First-principles data

- CuY2KS4 [Cmcm, orthorhombic], (130) surface plane, outermost layer half a plane of Cu, subsurface K, from the bulk band edges: hybrid DFT (HSE06) VBM depth below vacuum 4.87 eV
- aluminum nitride, Be–vacancy complex (Be_Al–V_N): hybrid DFT (HSE06) (remark: at or just beyond a band edge in HSE06) E(-/2-) - E_VBM 5.64 eV, E_CBM - E(-/2-) -0.04 eV